Calculated properties

We ran r²SCAN on MoPd₇ [#139] (remark: the magnetic order is undecided) and found that its largest site-resolved magnetic moment is 0.54 Bohr magnetons, its volume magnetization μ_0M is 0.00 T, its modulus of the electron spin polarization P(E_F) is 0.00 % and its ferromagnetic stabilization energy relative to the lowest competing magnetic order is -2 meV per magnetic atom.

We ran r²SCAN on Ag₉AlS₆ [#1] and found that its D_calc is 6.28 g/cm³, its formation energy ΔE_cp relative to the most competing phases is 1 meV/atom and its cohesive energy per atom is 3.27 eV per atom.

When LiMoS₂ [#2] is calculated with BSE on r²SCAN, the S K-edge XLD is 0.40 Mb and the BSE depth of the lowest-energy S K-edge XAS peak below the CBM is 0.4 eV.

In experiments on RbOH(H2O) (phase not stated), the formation enthalpy is -177.8 kcal/mol, or -1.285 eV/atom (298 K). We ran optB86b-vdW on RbOH·H₂O [#36] and found that its formation energy per atom is -1.28 eV per atom.

When Ti₂WB₂ [#127] is calculated with r²SCAN, the net magnetization is 0.00 μB per atom.

We ran r²SCAN on MnFe₂Sn₃ [#65] and found that its largest site-resolved magnetic moment is 3.24 Bohr magnetons, its volume magnetization μ_0M is 0.78 T, its modulus of the electron spin polarization P(E_F) is 14 % and its ferromagnetic stabilization energy relative to the lowest competing magnetic order is 9 meV per magnetic atom.

When Mg₂Cd₃TeS₄ [#119] is calculated with a photodiode's simulation (drift-diffusion, with HSE06's gap and AMSET on r²SCAN's bands), the photodiode 3 dB bandwidth is 3.83 GHz, the η × f_3dB is 3.51 GHz, the J_sat is 484.4 A/cm² and the quantum efficiency under 670 nm illumination is 92 %.

We ran HSE06, with a core hole on K₂V₃O₈ fresnoite (element: O) and found that its HSE06 range of O 1s core-level binding energies over all sites is 0.58 eV.

Experimentally, NbO2 (tetragonal, I41/a) has a bulk modulus of 235.42 GPa (296 K, adiabatic, Hill average from single-crystal constants, ultrasonic pulse). When rutile NbO₂ [#136] is calculated with r²SCAN, the bulk modulus B_0 is 254 GPa.

When thortveitite-type Cd2As2O7 [C2/m] is calculated with MPB, on r²SCAN with the gap of HSE06, the short-wavelength limit of anomalous group-velocity dispersion in a waveguide is 679 nm.

We ran r²SCAN+rVV10 on the (0001) facet of Th₂SI₂ [#166] and found that its E_vac − E_F is 3.39 eV.

When BaCo2(AsO4)2 [R-3] is calculated with r²SCAN+U, the bulk modulus B_0 is 67 GPa.

We ran r²SCAN on DyAlGe [#63] and found that its volume is 20.1 Å³ per atom.

We ran Boltzmann equation in r²SCAN on AgFeV2O7 [P-1] and found that its r2SCAN BTE coherent share of κ_lat at 300 K is 37.11 % and its average relative linewidth ⟨Γ/ω⟩ at 300 K from the r2SCAN phonon Boltzmann equation is 4.62 %.

When InGa₂AlO₆ [#33] is calculated with r²SCAN, the G-modulus is 73 GPa and the E is 194 GPa.

We ran ensemble Monte Carlo (on r²SCAN's valleys corrected by HSE06) on MgHgSi₂P₄ [#82] (remark: with couplings borrowed from higher states) and found that its electron drift velocity under an applied field of 100 kV/cm is 1.02 10⁷ cm/s.